{"compound": "N on O's site near the interface of amorphous Al2O3 on bixbyite In2O3(001)", "system": "0.1 Å into the bixbyite In2O3 from interface 1", "method": "TASK", "remark": "one site in one model; the same calculation in HSE06 missed its lab check", "E(0/-1) − EV in bixbyite In2O3 [eV]": 1.14}